Calculations on CsInMo₂O₈ (P3̄m1, No. 164) (-1.2% uniaxial strain along [11-20]) with GGA-PBEsol yield a volume per atom of 20.0 A^3/atom.

Calculations on Co4Ni3Cu (P2/m) (+1% uniaxial strain along [010]) with SevenNet-l3i5 (machine-learned potential) yield a volume per atom of 11.0 A^3/atom.

With M08-SO, we obtain for CSe₂ (P4₂/mnm, No. 136) a calculated smallest direct gap of 5.179 eV.

Calculations on Ti₃VC₄ (Cmmm, No. 65) with GGA-PBEsol yield a formation enthalpy of -0.81 eV atom⁻¹.

Calculations on Hf₂ZrSe₄Te₂ (Cm, No. 8) with MS-B86bl yield a calculated band-gap energy of 0.00 eV.

With HSE06+BSE, we obtain for orthorhombic tridymite (SiO₂) (C222₁, No. 20) (+3.6% shear strain between [001] and [100]) an E_b^exc of the direct-exciton ground state of 1.339 eV and a refractive index at 589 nm including excitonic effects of 1.524. Measurements on unstrained SiO2 (quartz, P3121) find a refractive index of 1.5442 (at 589 nm, 293 K). Measurements on unstrained SiO2 (α-quartz, P3121) find an exciton binding energy of 0.6 eV (single crystal, approximate, absorption edge minus first exciton peak).

Calculations on Zr₆CoSe₂ (P6̄2m, No. 189) with SevenNet-l3i5 (machine-learned potential) yield an elastic tensor component C44 of 44.31 GPa, a Poisson's ratio (Hill) of 0.343, an aggregate compressional wave velocity V_P of 4.554 km s⁻¹, a transverse sound velocity v_t of the polycrystalline aggregate of 2.226 km s⁻¹ and a Debye temperature from elastic wave velocities of 276.3 K.

Calculations on C2H6Hg (P21/c) (at 0.5 GPa) with HSE06+D3 (remark: doubtful) yield a directionally averaged hole effective mass (harmonic mean) of 2.037 mₑ.

With r²SCAN, we obtain for ThSi2-type YSi₂ (I4₁/amd, No. 141) an electronic density of states near the Fermi level (within about 0.2 eV) of 0.404 states/eV per atom.

Calculations on SrBa₂Te₃ (P3̄m1, No. 164) with LDA yield an electron band mass of 0.36 mₑ.

With r²SCAN, we obtain for Ta₃Os (Pm3̄n, No. 223) (-1.5% uniaxial strain along [110]) a mass density of 17.98 g cm⁻³, an average distance from each atom to its closest neighbor of 2.634 Å, a d_min(Ta–first shell) of 2.563 Å, a largest Ta–ligand distance in the first coordination shell of 3.169 Å and an average transverse strain of 0.504 %.

With vdW-DF3-opt2, we obtain for Ca2Pt2Zn (Immm) an electronic density of states near the Fermi level (within about 0.2 eV) of 0.408 states/eV per atom.

With HSE, we obtain for AgCuZnSnTe₄ (Ama2, No. 40) (remark: doubtful: it includes the strain energy of another functional's geometry) a formation enthalpy of -0.30 eV atom⁻¹.

Calculations on BaIn3 (Pm-3m) with PET-MAD-S 1.6 (machine-learned potential) yield a formation enthalpy of -0.36 eV atom⁻¹.

With mTASK, we obtain for ordered Hf₀.₅Zr₀.₅S₁.₇₅Se₀.₂₅ (P3m1, No. 156) an absorption edge at α = 10 μm⁻¹ of 2.480 eV, a 589 nm reflectivity of 26.54 %, a n at 589 nm of 3.123, an extinction coefficient k at 589 nm of 0.082, a n at 193 nm of 2.618 and an extinction coefficient k at 193 nm of 1.429.

Calculations on C₆H₄F₄Cl₂N₂ (P1̄, No. 2) with r2SCAN+D3(BJ) yield a formation enthalpy of -0.57 eV atom⁻¹.